Simulation summary

Hf2TiWAlN5 in Imm2 / r2SCAN / atomic volume: 10.3 Å3/atom
Al4NiGdGe2 in R-3m / r2SCAN / density of states N(E) averaged over approximately EF ± 0.2 eV: 0.181 states/eV per atom / spin polarization P close to the Fermi level: 7.37 % / highest spin magnetic moment among all atomic sites: 6.806 μ_B
C4H9PO4Se in Pc / PBEsol+D3(BJ) / calculated smallest direct gap: 3.718 eV
C10H4Br2N4S4 in P21/c, under 2 GPa pressure / rVV10 / calculated smallest direct gap: 1.186 eV
Co2PbF6 in P-31m / MS-PBEl (remark: doubtful: it includes the strain energy of another functional's geometry) / formation enthalpy: -2.01 eV atom⁻¹
CaV2O6 in C2/m, -1.5% uniaxial strain along [010] / PBEsol / atomic volume: 14.7 Å3/atom
AsSeF in P63mc / HSE06 / CBM effective mass: 0.20 m_0
NiWSe4 in P2/c, +1.5% uniaxial strain along [100], other dimensions held / HSE06 / calculated electronic band gap: 0.00 eV
Ga2SrP2 in P63/mmc / optB88-vdW / formation enthalpy: -0.75 eV atom⁻¹
GaInRh4Fe2 in P4/mmm / LDA / formation enthalpy: -0.28 eV atom⁻¹
ZrLa2PbO6 in R32 / DD-RSH-CAM / calculated electronic band gap: 3.47 eV
Al2NiIr2MnHf2 in P-4m2, with the lattice vectors of Ti2MnIr2NiAl2 / PET-OMat-S (machine-learned potential) / VRH shear modulus G: 96.44 GPa / E_Hill: 260.1 GPa / stiffness matrix element C11: 427.9 GPa / stiffness matrix element C12: 192.6 GPa / stiffness matrix element C13: 238.3 GPa / stiffness matrix element C33: 377.3 GPa
C2N2Te3 in Pnma, +2.4% equibiaxial strain in (100) / r²SCAN+rVV10 / calculated smallest direct gap: 1.749 eV
stannous sulfide in P4/nmm / r²SCAN+rVV10 / calculated smallest direct gap: 0.524 eV; vs measured: SnS (α, orthorhombic): smallest direct gap 1.3 eV
CoTiZrSi2 in I-4m2 / SevenNet-l3i5 (machine-learned potential) / bulk modulus B0: 147 GPa
VTiHfS6 in P3m1, with the lattice vectors of HfTiVSe6 / HSE12s / highest spin magnetic moment among all atomic sites: 1.255 μ_B